Simulation summary

r²SCAN+rVV10 predicts that La3Ge3Br2 [C2/m] has a CIELAB lightness L* of 67, a color coordinate a* of -1, a b* value of -2 and a chroma C* of 3.
r2SCAN predicts that KCu4As2 [R-3m] has a CIELAB lightness L* of 69, a color coordinate a* of -4, a b* value of -5 and a chroma C* of 6.
r2SCAN predicts that Y2Ge5 [Pmmn] has a CIELAB lightness L* of 81, a color coordinate a* of 1, a b* value of 7 and a chroma C* of 7.
r²SCAN+rVV10 predicts that NiPt2Te6 [C2/m] has a CIELAB lightness L* of 77, a color coordinate a* of 0.00, a b* value of 1 and a chroma C* of 1.
r2SCAN predicts that Zr6Os7Al16 [Fm-3m] has a CIELAB lightness L* of 78, a color coordinate a* of -4, a b* value of 6 and a chroma C* of 7.
r2SCAN gives MgSc8S4 [I4/m] a CIELAB lightness L* of 72, a color coordinate a* of -2, a b* value of 4 and a chroma C* of 5.
r²SCAN+rVV10 gives Ca5Au2Sb5 [C2/m] a CIELAB lightness L* of 72, a color coordinate a* of -3, a b* value of -4 and a chroma C* of 5.
r2SCAN gives La3Rh2Ir7 [R-3m] a CIELAB lightness L* of 84, a color coordinate a* of 0.00, a b* value of 4 and a chroma C* of 4.